- triclinic Fe4Ni7Rh in P-1, no. 2: r2SCAN number of 3d electrons per iron atom in filled states 6.6, barycentre of the filled part of the Fe 3d band referenced to the Fermi energy -3.36 eV, number of 3d electrons per nickel atom in filled states 8.8, barycentre of the filled part of the Ni 3d band referenced to the Fermi energy -2.30 eV, number of 4d electrons per rhodium atom in filled states 8.4, barycentre of the filled part of the Rh 4d band referenced to the Fermi energy -3.10 eV